one-shot HSE06 on r2SCAN+rVV10 orbitals and geometries predicts that a (11-20)-cut slab of B4 (wurtzite, P63mc) AlN with 10 cationic layers and vacuum on both sides (4 H2O adsorbed on each surface per 27 Å² cell) (remark: this method missed its lab check; some molecules are loosely bound and turn easily; sensitive to the arrangement of H; the k-mesh can miss a band edge) has an ionization energy (IE) from the bulk VBM to the mean vacuum level of the two faces of 6.54 eV. scalar-relativistic r2SCAN predicts that a free pair of neutral tantalum and mercury atoms (μ < 0 if Hg is δ−, lowest-energy electronic solution found) has a μ at 1.6 Å separation of -2.85 D, a μ at 1.8 Å separation of -1.89 D, a μ at 2 Å separation of -1.11 D, a μ at 2.2 Å separation of -0.57 D, a μ at 2.4 Å separation of -0.21 D and a μ at 2.6 Å separation of 0.02 D. RPBE//r2SCAN+rVV10 predicts that the reaction MoO2Cl* → MoO2* + Cl* (further dissociation; following MoO2Cl2 → MoO2Cl* + Cl*; the grafted Mo is bonded to one N and one Ta of the surface) on bare cubic TaN(100), distorted (lateral cell area of 1.54 nm²) (remark: not checked against measurements; a higher saddle may lie on the way; its electronic state is in doubt; other bonds change too; the forward barrier counts from a state in which a bond has already changed; the ideal slab's distortion is peculiar to this cell; the saddle covers only a later part of the step; the saddle covers only part of the step; the saddle may be that of another motion; the starting surface has a lower form) has a reverse activation energy of 0.29 eV. LC-ωPBE-D3(BJ)/SMD//B3LYP-D4 gives the aqueous-phase attack of the HF2⁻ ion that cleaves the Si–N bond of SiF3-NHSiH3 (a cluster representing silicon nitride) (6 additional explicit water molecules, 1 M etchant, associative mechanism) (remark: this method missed its lab check; in ωB97M-V/SMD it lies below a neighboring minimum, so is no barrier from that side; the vibrations don't confirm a saddle) a free energy of the Si–O bond-forming transition state TS1 relative to the isolated reactants at 25 °C of 25.0 kJ/mol. RPBE-D3//r2SCAN+rVV10 predicts that Zr(NEtMe)4 adsorbed on Ge(100)-(2×1), with one OH and one H on each dimer, and every OH on the same side of the row (coverage 0.39 per nm², intact) (remark: not checked against measurements; at best metastable, as a reacted form is lower in r2SCAN+rVV10) has an adsorbate binding energy Eb (more negative = stronger binding) of -1.09 eV. PBEsol on r2SCAN+rVV10 geometries gives a free-standing rutile (P42/mnm) TiO2(110) slab with 6 cation layers ((2×1) surface supercell, unpassivated, 1 Zn_Ti + 1 V_O per 38 Å², dopants in the top cation layer) (remark: not checked against measurements) a solution energy (taking up wurtzite ZnO and giving off rutile TiO2) of 1.238 eV per Zn and an E_vac offset change vs. undoped film (dopant-side face − far face) of -0.34 eV. HSE06 ΔSCF on r2SCAN+rVV10 geometries gives an O atom (bonded to H and C; donating an H bond to O) of intact adsorbed acetic acid on bare Cu2O (111) substrate (coverage 0.81 × 10¹⁴ cm⁻²) (remark: not checked against measurements; another termination may be more stable; the surface is metastable, as it has a lower form; includes a rearrangement of the slab; less sure, as electrons probably drifted into a level that the hole pulls down) an O 1s core-level shift with respect to the O atom bound to H and C in gaseous AcOH of -1.49 eV. HSE06 gives Ge on the La site adjacent to Y on the La site in hexagonal lanthanum(III) oxide (charge 0, spin 1/2, about Cs symmetry, nucleus: O with 1 Ge at 1.93 Å and 3 La at 2.51 to 2.53 Å, 1.93 Å from the atom with the most spin, mean of 2 alike) (remark: this charge is never the stable one) an oxygen-17 hyperfine interaction tensor eigenvalue closest to zero of -81.4 MHz, a principal component of A(¹⁷O) with the second-largest magnitude of -81.9 MHz, a principal component of A(¹⁷O) with the largest absolute value of -141 MHz and a core-polarisation term of the isotropic ¹⁷O HFCC of 15.5 MHz. ωB97X-D3(BJ) predicts that the gas-phase formation of In(PH2)Cl2 and HCl from InCl3 and PH3 by protonolysis has an entropy of activation at 298 K and 1 bar (singlet pathway, from separated reactants) of -141.4 J/(mol K) and a zero-point energy correction to the activation enthalpy from separated reactants (singlet pathway) of -3.1 kJ/mol. rev-vdW-DF2 predicts that an adlayer of CH on Al/Cu-terminated η2-CuAl(001) (axes b < c < a) (1.23 nm² cell) (remark: the surface itself rearranges) has an eΦ at an adsorbate coverage of 5.7 per nm² of 4.00 eV, an average Bader charge per adsorbate at a coverage of 5.7 nm⁻² of -1.76 e, an eΦ at an adsorbate coverage of 8.1 per nm² of 4.05 eV, an average Bader charge per adsorbate at a coverage of 8.1 nm⁻² of -1.79 e, an eΦ at an adsorbate coverage of 9.7 per nm² of 3.85 eV and an average Bader charge per adsorbate at a coverage of 9.7 nm⁻² of -1.81 e. PW6B95-D3(BJ)//ωB97X-D3(BJ) gives the reactant complex of the gas-phase oxidative addition NbCp(CO)3 + SiH2Cl2 → Nb(SiH2Cl)CpCl(CO)3 (calculated as a singlet) (remark: not checked against measurements) an enthalpy change from the free reactants at 298 K of -104.9 kJ/mol. HSE06 on r2SCAN geometries predicts that an O atom (bonded to 2 Ga and 1 Zn; 3.85 Å from the defect) at interstitial H (charge +1; as a hydroxyl; nearest metals Ga at 2.4 Å, In at 2.6 Å, Zn at 2.7 Å, Ga at 2.9 Å and Zn at 3.4 Å) in underdense amorphous InGaZnO4 of density 5.24 g/cm³ (remark: such values missed their lab check; a learned potential made the glass) has a ¹⁷O C_Q of 5.67 MHz.